First-principles data

* monoclinic intermetallic AcTh3Ru4 (space group #6): r²SCAN formation energy per atom -0.4 eV per atom
* Co2Pd2Pt (space group I4/mmm): r²SCAN E(lowest non-FM order) − E(FM) 30 meV per magnetic atom
* orthorhombic BeGaB3O7(311) slab (space group #20): r²SCAN E_surf 1.2 J/m^2
* rhombohedral KNaNbSbO6 (space group #146): r²SCAN net spin moment 0.0 μB per atom
* tetragonal Ba4La2Cu5TaO14(101) slab (space group #127): GGA-PBEsol (remark: perhaps lowered by a distortion) E_surf 1.0 J/m^2
* Ca5Ir2ICl (space group I4/mcm): GGA-PBEsol density 5.20 g/cm3, energy relative to competing phases 39 meV/atom, density of states at the Fermi energy 0.40 per eV per atom
* rhombohedral nickel sulfide (Ni3S8) (space group #148): r²SCAN shear modulus μ 54 GPa, Young modulus 130 GPa
* monoclinic (NH4)2CsAgZn4F12 (space group #6): HSE computed energy gap 5.3 eV